Calculated properties

formula & method & orientation-averaged electron mobility at 300 K [cm² V⁻¹ s⁻¹] & average electron mobility in the strained plane at 300 K [cm² V⁻¹ s⁻¹] & electron mobility μ$_{⊥}$ (perpendicular to the strained plane, T = 300 K) [cm² V⁻¹ s⁻¹] & hole mobility μ$_{h}$ at 300 K (averaged over directions) [cm² V⁻¹ s⁻¹] & average μ$_{h}$ in the strain plane at 300 K [cm² V⁻¹ s⁻¹] & hole mobility μ$_{⊥}$ at 300 K (perpendicular to the strain plane) [cm² V⁻¹ s⁻¹] & experiment \\
\hline
sphalerite ZnTe & PBEsol on HSE06 bands + spin-orbit coupling & 1432 & 1432 & 1432 & 167.1 & 167.1 & 167.1 & electron mobility 340 cm²/(V s) (zincblende, 300 K, intrinsic), hole mobility 100 cm²/(V s) (298 K) \\